Calculated properties

With r2SCAN+rVV10, we obtain for a surface Zr atom (bonded to 6 O, and to N of the adsorbate; 1.6 Å below the adsorbate-free surface's top heavy atom) beside intact adsorbed NH3 on hydroxylated monoclinic ZrO2(-111), with 4.5 bridging OH per nm² (coverage 0.75 per nm²) (remark: a bond of the surface opens) a length of the shortest zirconium–oxygen bond of 2.06 Å, a longest Zr–O bond of 2.29 Å and an interatomic distance of the Zr-N bond (substrate to adsorbate) of 2.40 Å.
Calculations on a Zr atom (bonded to 4 O, and to O of the surface) of intact adsorbed Zr(OiPr)4 on low-cristobalite SiO<sub>2</sub> (101) facet terminated by single silanols at 4.9/nm² (coverage 0.61 per nm²) with r2SCAN+rVV10 (remark: at best metastable, as a reacted form is lower) yield a length of the shortest zirconium–oxygen bond of 1.93 Å, a longest Zr–O bond of 2.02 Å, a Zr–O(surf) bond length of 2.42 Å and a vertical distance above the highest heavy atom of the adsorbate-free surface of 2.2 Å.